First-principles data

We ran HSE06 hybrid DFT on Pt6In8Si [R-3] and found that its density of states within about 0.4 eV of the Fermi level is 0.199 states/eV per atom.
We ran DFT (PBEsol) on a neutral Bi vacancy in Au2Ag2SnBi [I4mm] (30-atom cell) and found that its density of states within about 0.4 eV of the Fermi level is 0.352 states/eV per atom.
When La3Pd [Cmcm] is calculated with HSE12, the density of states within about 0.4 eV of the Fermi level is 1.002 states/eV per atom.
We ran HSE06 hybrid DFT on a neutral cobalt vacancy (V_Co) in shandite Co3Sn2Se2 [R-3m] (28-site supercell) and found that its density of states within about 0.4 eV of the Fermi level is 0.136 states/eV per atom, its spin polarisation near the Fermi level is 44.49 % and its largest spin moment on one atom is 1.806 μB.
We ran HSE06 hybrid DFT on TiTaRuCo [Pmmm] and found that its density of states within about 0.4 eV of the Fermi level is 0.293 states/eV per atom, its spin polarisation near the Fermi level is 41.91 % and its largest spin moment on one atom is 1.848 μB.
We ran rev-vdW-DF2 on a neutral H interstitial in LaAl3Ge2 [P63/mmc] (48-atom cell) and found that its density of states within about 0.4 eV of the Fermi level is 0.396 states/eV per atom.
We ran DFT (PBEsol) on a neutral tin vacancy (V_Sn) in Cd3SnSe4 [P4/mmm] (32-site supercell) and found that its density of states within about 0.4 eV of the Fermi level is 0.180 states/eV per atom.
We ran DFT-LDA on an aluminum dopant on an indium site (Al_In) in phi-AgIn2 (on 1 of 16 sublattice sites) (remark: doubtful) and found that its density of states within about 0.4 eV of the Fermi level is 0.362 states/eV per atom.
When an antimony dopant on a germanium site (Sb_Ge) (9-fold site) in Y5Ge6 [Cmmm] (on 1 of 18 sublattice sites) is calculated with r2SCAN-L, the density of states within about 0.4 eV of the Fermi level is 0.446 states/eV per atom.
We ran r2SCAN meta-GGA on Cd substituting for Au in LaPdAuIn [R3m] (1 in 8) and found that its density of states within about 0.4 eV of the Fermi level is 0.523 states/eV per atom.
We ran WC on a silver dopant on a palladium site (Ag_Pd) in SrMgPdGe2 [I-4m2] (on 1 of 5 sublattice sites) and found that its density of states within about 0.4 eV of the Fermi level is 0.317 states/eV per atom.
When AuAl [P-31m] is calculated with rev-vdW-DF2, the density of states within about 0.4 eV of the Fermi level is 0.203 states/eV per atom.
We ran r2SCAN meta-GGA on a neutral strontium vacancy (V_Sr) (site 1 of 2) in Sr2RuGa [R3m] (28-site supercell) and found that its density of states within about 0.4 eV of the Fermi level is 0.632 states/eV per atom.
When Co7NiCu4 [P3m1] is calculated with DFT (PBEsol), the density of states within about 0.4 eV of the Fermi level is 0.852 states/eV per atom, the spin polarisation near the Fermi level is -40.24 % and the largest spin moment on one atom is 1.668 μB.
We ran r2SCAN meta-GGA on Ti6CoS2 [P31m] and found that its density of states within about 0.4 eV of the Fermi level is 0.679 states/eV per atom.
When Hf4TaSe10 [P-3m1] is calculated with r2SCAN+D3(BJ), the density of states within about 0.4 eV of the Fermi level is 0.209 states/eV per atom.